## Ga$_{2}$CdSiAs$_{4}$ in I$\bar{4}$2m
PBEsol results
Θ$_{D}$ (elastic): 311.8 K

## PdPtFe$_{6}$ in Fm$\bar{3}$m, +1% strain applied along the [001] axis
EAM (force field) results
total energy per atom referenced to zero strain: 0.203 meV atom⁻¹
uniaxial stress (+ tensile, − compressive): 0.553 GPa